First-principles data

* Ge2Sb4STe7 [Pm], neutral Ge-on-Te antisite (site 6 of 7), 28-atom cell: r2SCAN+rVV10 mean outward shift of the defect site's first shell of neighbours -0.170 Å, largest shift of a host atom 0.459 Å
* CaY2Al9 [R-3m], W substituting for Ca, 1 in 4: r²SCAN density of states within about 0.4 eV of the Fermi level 0.452 states/eV per atom
* Ag1 Al7 [#123], neutral Ag vacancy (V_Ag), 32-atom cell: r2SCAN-L (remark: doubtful) density of states within about 0.4 eV of the Fermi level 0.372 states/eV per atom
* O3 Os1 Tl1(11-20) [#148], 10.7 Å film: r²SCAN surface energy 0.53 J/m2
* Sn1 Zr8(1 1 0) [#139], 13.6 Å film: r²SCAN work function 3.94 eV
* Ca1 Fe1 Ge2 Mn1(1 0 0) [#119], 3.9 Å film: r2SCAN+SOC (remark: doubtful: it includes the strain energy of another functional's geometry) surface energy 1.26 J/m2
* Ru3RhAl4 [P4/mmm], (110) surface, 6.3 Å film: SOGGA density of states within about 0.2 eV of the Fermi level 0.872 states/eV per atom
* Ir1 Sc1 Y1 Zn1 [#216]: r²SCAN formation energy -0.70 eV/atom
* YRuGa [P-6m2]: HSE03 density of states within about 0.4 eV of the Fermi level 0.535 states/eV per atom
* Rb2PtH6 [Fm-3m], Cs substituting for Rb, 1 in 16: LAK (remark: doubtful: it includes the strain energy of another functional's geometry) substitution energy 0.10 eV
* Al8 Cu1 Ir1 Pt2 [#21], neutral Cu-on-Al antisite (Cu_Al) (next to 11 Al, 2 Cu and 2 Pt), 36-atom cell: GGA-PBEsol density of states within about 0.4 eV of the Fermi level 0.399 states/eV per atom
* Ag1 Cu3 Li1 Zn4 [#44]: SevenNet-0 (machine-learned potential) volume 13.9 Å³/atom
* In3SeF7 [P3m1]: DFT-LDA volume 19.8 Å³/atom
* Be1 Se4 Zn3(11-20) [#160], 9.7 Å film: GGA-PBEsol surface energy 0.40 J/m2
* Cl6 Cs1 Re1(11-20) [#148], 9.3 Å film: r²SCAN net magnetic moment 0.25 μB/atom
* Rh5Zn [P4/mmm], (101) surface, 5.2 Å film: r²SCAN mean distance to the nearest neighbour 2.568 Å, distance between the film's outermost nuclei 4.183 Å, shortest distance between two atoms 2.546 Å
* Ga1 Hf6 P2(10-10) [#189], 18.5 Å film: HSE work function 3.67 eV
* Ba1 Cr1 S2(0 0 1) [#129], 9.0 Å film: r²SCAN density of states within about 0.2 eV of the Fermi level 0.124 states/eV per atom, spin polarisation near the Fermi level 99.96 %, largest spin moment on one atom 3.450 μB
* In1 Nb1 Ti2 [#63]: r²SCAN density of states within about 0.2 eV of the Fermi level 0.950 states/eV per atom
* WMo2Co2 [I4mm]: HSE12 net magnetic moment 0.49 μB/atom
* Cd1 Ga1 Sb1 Te1(11-20) [#160], 4.4 Å film: GGA-PBEsol surface energy 0.33 J/m2
* Ca1 La1 Rh2 Sn4 [#2]: GGA-PBEsol density of states within about 0.4 eV of the Fermi level 0.422 states/eV per atom, highest zone-centre vibration of the computed cell 190.2 cm⁻¹, energy of mixing from CaRhSn2 and LaRhSn2 in the Cmcm structure 0.573 meV/atom
* Ag11 Cd1 Sr12 Y6 [#38]: r2SCAN+D3(BJ)-ATM density of states within about 0.4 eV of the Fermi level 0.856 states/eV per atom
* Al1 In1 Ti2(1 1 0) [#123], 4.1 Å film: WC (remark: doubtful: it includes the strain energy of another functional's geometry) surface energy 1.64 J/m2